Computed values

Crystal & Space group & Case & Method & First-shell W bond distance (max.) [Å] & avg. transverse strain εT [%] \\
\hline
ScWMo4 & C2/m, monoclinic & ε_[001] = +1%, uniaxial & r2SCAN meta-GGA & 2.784 & -0.244 \\